{"formula": "scandium aluminate", "sg": "R3c, No. 161", "xc": "DFT (PBEsol)", "remark": "without LO-TO splitting", "ω_max(Γ) [cm⁻¹]": 700}
{"formula": "SbAlB2P4", "sg": "Pm", "xc": "GAM", "theoretical band gap Eg [eV]": 0.00}
{"formula": "ScNb2Zn", "sg": "P4/mmm, No. 123", "xc": "DFT (PBEsol)", "remark": "doubtful", "average electron speed at the Fermi level [10⁵ m/s]": 2.572}
{"formula": "BaAg2P2", "sg": "I4/mmm, No. 139", "xc": "MACE-MPA-0 (machine-learned potential)", "bulk modulus [GPa]": 67}